| compound | symmetry | method | hyperbolic bandwidth [eV] | mean interband ε″ (800–2500 nm) |
|---|---|---|---|---|
| YNi3Si2 | P63/mmc | r²SCAN | 0.00 | 30 |